According to PBE, rhombohedral Lu$_3$O$_4$I (space group R$\bar{3}$m, No. 166) has a total magnetic moment per atom of 0.00 μB/atom.

At the HSE06 level, rhombohedral AuGaO$_2$ (space group R$\bar{3}$m, No. 166) shows a total magnetic moment per atom of 0.00 μB/atom.